| crystal | symmetry | theory | result |
|---|---|---|---|
| Ca$_2$CuPt$_3$ | R$\bar{3}$m | vdW-DF3-opt2 | mean atomic volume 17.9 A^3/atom |
| As$_5$B$_2$In$_3$ | Imm2 | MS0 | enthalpy of formation 0.02 eV/atom |
| NaAsTi2O6 | C2/m | DD-PBE0 | calculated E$_g$^dir 3.613 eV |
| Cu$_2$MgMo | P4/mmm | HISS | calculated band gap E$_g$ 0.00 eV |